## VCuAu in Ama2
PET-OMat-S (machine-learned potential) results
remark: doubtful
alloy formation enthalpy from the Cmcm parent compounds VAu2 and VCu2: -14.76 meV per atom

## monoclinic V2CuAu3 in Pm
vdW-DF2 results
remark: doubtful: it includes the strain energy of another functional's geometry
alloy formation enthalpy from the Cmcm parent compounds VAu2 and VCu2: 23.88 meV per atom